Computed values

- Ge3SSeTe, Ga substituting for Ge (next to 3 Se) in a sheet, 1 in 12: PET-MAD-S 1.6 (machine-learned potential) (remark: doubtful: it includes the strain energy of another functional's geometry) energy of substitution -0.57 eV